According to r2SCAN, an O atom (bonded to 1 Ga and 2 Zn; 2.84 Å from the defect) at interstitial H (charge -1; as H on metal; nearest metals Ga at 1.6 Å, Zn at 1.8 Å, Ga at 2.9 Å, Ga at 3.2 Å and In at 3.4 Å) in amorphous phase of In-Ga-Zn-O with 3:2:1 cation stoichiometry (remark: not checked against measurements; a learned potential made the glass; usually not the lowest form at this charge; without the cell's charged background, about 0.2 eV higher per unit of positive charge; with the core hole its sign may differ) has an O 1s binding energy shift in the initial-state approximation, relative to the O mean in the pristine film of -0.18 eV and a ΔEB(O 1s, initial state) with respect to the same site in the defect-free cell of 0.03 eV.
According to r2SCAN, an O atom (of a hydroxyl; neighbours Ga at 1.93 Å (which has 5 O), Zn at 1.99 Å (3 O), In at 2.45 Å (5 O); H at 0.999 Å; 1.0 Å from the defect) at interstitial H (charge -1; as a hydroxyl; nearest metals Ga at 2.4 Å, Zn at 2.5 Å, Ga at 2.8 Å, In at 2.8 Å and Zn at 3.0 Å) in amorphous phase of In-Ga-Zn-O with 1:4:1 cation stoichiometry (remark: not checked against measurements; a learned potential made the glass; metals trap two of the electrons, and in HSE06 such forms are almost never as stable as charge +1; without the cell's charged background, about 0.2 eV higher per unit of positive charge; with the core hole its sign may differ) has an O 1s binding energy shift in the initial-state approximation, relative to the O mean in the pristine film of 0.31 eV and a ΔEB(O 1s, initial state) with respect to the same site in the defect-free cell of 0.28 eV.